| formula | case | functional | remark | Ru 3d5/2 BE (vs. E$_F$, one-point calibration to experiment) [eV] | Ru 3d5/2 relative binding energy (substrate line set to zero) [eV] |
|---|---|---|---|---|---|
| (0001) face of ruthenium with 25% of its hcp hollows filled by oxygen in a 2×2 superstructure | surface Ru atom (bonded to 9 Ru, and to Cl of the adsorbate; 1.2 Å below the adsorbate-free surface's top heavy atom; one of 3 alike) beside reacted SiCl4 (split into Cl2Si (on O and Ru) and 2 × Cl (on Ru)), surface coverage 0.99 nm⁻² | RPBE ΔSCF on r2SCAN+rVV10 geometries | its lab check passed, but had no case like this; other products may be lower | 279.71 | -0.29 |